Simulation summary

With r2SCAN with semicore states, we obtain for an O atom (bonded to 2 Ga and 1 Zn at 1.87 to 2.02 Å) in low-density amorphous InGaZnO4 (5.24 g/cm³) (defect-free, melt-quenched sample 4) (remark: such values missed their lab check; a learned potential made the glass) a quadrupole coupling C_Q of ¹⁷O of 4.34 MHz.